- MnP-type WP in Pnma, (100) surface, 5.7 Å film: DFT (PBEsol) electronic DOS in a window of about ±0.2 eV centered on the Fermi energy 0.548 states/eV per atom
- Ti2PtNiSi2(0 1 0) slab in #11, 3.7 Å slab: DFT (PBE) electronic DOS in a window of about ±0.2 eV centered on the Fermi energy 0.765 states/eV per atom
- ThRhSi3 in I4mm, (100) surface, 8.5 Å film: DFT-LDA (remark: doubtful) electronic DOS in a window of about ±0.2 eV centered on the Fermi energy 0.304 states/eV per atom
- Ag, (0001) film, about 10 Å thick: DFT (PBE) electronic DOS in a window of about ±0.2 eV centered on the Fermi energy 0.296 states/eV per atom
- IrCu in R-3m: r2SCAN meta-GGA electronic DOS in a window of about ±0.2 eV centered on the Fermi energy 1.131 states/eV per atom, average electron speed at the Fermi level 3.802 10⁵ m/s
- zincblende gallium bismuthide(1 1 0) slab, 11.2 Å slab: DFT (PBEsol) (remark: doubtful) electronic DOS in a window of about ±0.2 eV centered on the Fermi energy 0.055 states/eV per atom
- ScNbGa2(1 1 0) slab in #123, 6.1 Å slab: DFT (PBE) electronic DOS in a window of about ±0.2 eV centered on the Fermi energy 0.937 states/eV per atom
- LaMnSi(1 0 0) slab in #129, 10.0 Å slab: revPBE electronic DOS in a window of about ±0.2 eV centered on the Fermi energy 0.796 states/eV per atom, spin polarization near E_F -20.78 %, highest spin magnetic moment among all atomic sites 2.174 μ_B
- Mn3Ir in P63/mmc, (0001) surface, 8.1 Å film: PBE+rVV10L (remark: doubtful) electronic DOS in a window of about ±0.2 eV centered on the Fermi energy 1.229 states/eV per atom
- MnP-type platinum silicide: optB86b-vdW electronic DOS in a window of about ±0.2 eV centered on the Fermi energy 0.232 states/eV per atom
- α-titanium(11-20) slab, 7.2 Å slab: DFT-LDA (remark: doubtful) electronic DOS in a window of about ±0.2 eV centered on the Fermi energy 1.126 states/eV per atom
- ordered TiSi0.5Ge0.5 in #12: DFT-LDA electronic DOS in a window of about ±0.2 eV centered on the Fermi energy 0.512 states/eV per atom, average electron speed at the Fermi level 3.521 10⁵ m/s, VRH shear modulus G 62.29 GPa, VRH-averaged elastic modulus E 162.6 GPa, VRH Poisson's ratio 0.305, polycrystalline P-wave velocity 6.295 km/s
- Ru2CoCu(1 1 0) slab in #47, 6.3 Å slab: PW91 (remark: doubtful) electronic DOS in a window of about ±0.2 eV centered on the Fermi energy 1.425 states/eV per atom
- Pt3Au(0 0 1) slab in #15, 6.9 Å slab: DFT (PBE) (remark: doubtful) electronic DOS in a window of about ±0.2 eV centered on the Fermi energy 1.546 states/eV per atom
- Fe2CoNi in Pmmm, (110) surface, 6.1 Å film: DFT-LDA electronic DOS in a window of about ±0.2 eV centered on the Fermi energy 1.187 states/eV per atom, spin polarization near E_F -54.59 %, highest spin magnetic moment among all atomic sites 2.729 μ_B
- TaW3 in #65: vdW-DF-C09 electronic DOS in a window of about ±0.2 eV centered on the Fermi energy 0.370 states/eV per atom, average electron speed at the Fermi level 7.613 10⁵ m/s
- ZrTi2N3(10-10) slab in #164, 10.6 Å slab: WC electronic DOS in a window of about ±0.2 eV centered on the Fermi energy 0.489 states/eV per atom
- Pd4Se(0 0 1) slab in #114, 8.5 Å slab: r2SCAN+rVV10 electronic DOS in a window of about ±0.2 eV centered on the Fermi energy 0.696 states/eV per atom
- Ru2Si in Pnma, (001) surface, 7.4 Å film: DFT (PBE) electronic DOS in a window of about ±0.2 eV centered on the Fermi energy 0.954 states/eV per atom
- cobalt(II) oxide, slab cut parallel to the (001) plane, thickness ≈ 12 Å, Mn substituted for the outermost Co: DFT-LDA electronic DOS in a window of about ±0.2 eV centered on the Fermi energy 1.382 states/eV per atom, spin polarization near E_F -51.03 %, highest spin magnetic moment among all atomic sites 4.057 μ_B
- HfW2CrN2(1 1 0) slab in #99, 8.6 Å slab: DFT-LDA (remark: doubtful) electronic DOS in a window of about ±0.2 eV centered on the Fermi energy 0.425 states/eV per atom
- dhcp aluminum(0001) slab, 16.4 Å slab: SCAN electronic DOS in a window of about ±0.2 eV centered on the Fermi energy 0.451 states/eV per atom
- PtCuGaAs in #156: DFT (PBE) electronic DOS in a window of about ±0.2 eV centered on the Fermi energy 0.364 states/eV per atom, average electron speed at the Fermi level 6.978 10⁵ m/s
- NbMoS4 in #8, two-dimensional crystal, 1-layer: r2SCAN+rVV10 electronic DOS in a window of about ±0.2 eV centered on the Fermi energy 0.440 states/eV per atom
- 3R-NbSe2 in R3m, sheet, 1 layer: PBE+D3(BJ) electronic DOS in a window of about ±0.2 eV centered on the Fermi energy 0.889 states/eV per atom
- C40 niobium disilicide(0001) slab, 8.8 Å slab: DFT (PBEsol) electronic DOS in a window of about ±0.2 eV centered on the Fermi energy 0.766 states/eV per atom
- TaGe2 in P6222, (0001) surface, 9.0 Å film: r2SCAN+rVV10 electronic DOS in a window of about ±0.2 eV centered on the Fermi energy 0.784 states/eV per atom
- ordered PtS0.5Te0.5 in #160: DFT (PBE) electronic DOS in a window of about ±0.2 eV centered on the Fermi energy 0.529 states/eV per atom, average electron speed at the Fermi level 6.554 10⁵ m/s
- Ni3Ga4 in C2/m, (001) surface, 13.7 Å film: r2SCAN+rVV10 electronic DOS in a window of about ±0.2 eV centered on the Fermi energy 0.465 states/eV per atom
- Mo, (110) film, about 9 Å thick, with Fe for the outermost Mo: DFT (PBEsol) electronic DOS in a window of about ±0.2 eV centered on the Fermi energy 1.060 states/eV per atom, spin polarization near E_F -20.55 %, highest spin magnetic moment among all atomic sites 2.584 μ_B
- FeB-type TiSi in Pnma, (010) surface, 9.1 Å film: r2SCAN meta-GGA electronic DOS in a window of about ±0.2 eV centered on the Fermi energy 0.497 states/eV per atom
- HfTiS2Se2 in #6: WC (remark: doubtful) electronic DOS in a window of about ±0.2 eV centered on the Fermi energy 0.141 states/eV per atom